According to r2SCAN+SOC, Ga$_7$NAs$_6$ (R3m, No. 160) (remark: doubtful: it includes the strain energy of another functional's geometry) has a formation energy from the elements of -0.33 eV per atom.